DFT results

formula & case & method & remark & a-axis length [Å] & b lattice parameter [Å] & lattice parameter c [Å] \\
\hline
Sr-doped polar orthorhombic ZrO2 (Pca2₁) with Sr on 6.25% of cation sites and charge-compensating vacancies on 3.12% of O sites & (111) film at -2% biaxial strain, one quasi-random Zr30Sr2O62 cell & r2SCAN & not checked against measurements & 5.268 & 5.055 & 5.129 \\